We ran rev-vdW-DF2 on gaseous AlC6H16N in the saturated vapor over solid Al2(NiPr2)2H4 (molecular solid, C2/c, 2 f.u. per primitive cell) (remark: this method missed its lab check on differences between like compounds; melting and decomposition are ignored; this method overstates metal-organics' vapor pressures, on average over tenfold; this functional's sublimation energies depend on the pseudopotentials) and found that its vapour-phase mole fraction at the temperature where the vapour pressure reaches 1 Torr is 0.0032.